Simulation summary

r2SCAN gives an O atom (neighbours Zn at 1.95 Å (which has 4 O), Zn at 1.99 Å (5 O), In at 2.04 Å (5 O); 4.35 Å from the defect) at an O vacancy (charge +1; the missing O was bonded to 3 In and 1 Ga; nearest metals Ga at 2.2 Å, In at 2.3 Å, In at 2.4 Å, In at 2.8 Å and In at 3.0 Å) in low-density non-crystalline InGaZnO4 (mass density 5.53 g/cm³) (remark: a learned potential made the glass; this form is never the stable one in HSE06) a net s spin on the atom (in its PAW sphere) of 0.004 electrons and a net p spin on the atom (in its PAW sphere) of 0.087 electrons.